Simulation summary

Calculations on an O vacancy (charge +1; the missing O was bonded to 4 In; nearest metals In at 1.9 Å, In at 2.1 Å, In at 2.5 Å, Zn at 2.9 Å and In at 2.9 Å) in amorphous ternary oxide containing indium and zinc in a mole ratio of 1 to 2 with HSE06 on r²SCAN geometries (remark: not checked against measurements; a learned potential made the glass; it may ionize in a larger cell; this form is never the stable one in HSE06) yield a standard deviation of the whole ESR pattern from In, Ga and H hyperfine splittings of 232.3 mT, a standard deviation of the whole ESR pattern from In, Ga and H hyperfine splittings (without the nucleus that adds most) of 104.7 mT and a participation ratio of the spin (as a share of a cell of about 160 atoms) of 0.065.
With RPBE on rescaled r²SCAN geometries, we obtain for a free-standing 0.79 nm thick (001) film of dimolybdenum nitride (Mo₂N) (I4₁/amd) (12-layer slab) (remark: this method missed its lab check on elements' work functions) a work function of 3.59 eV.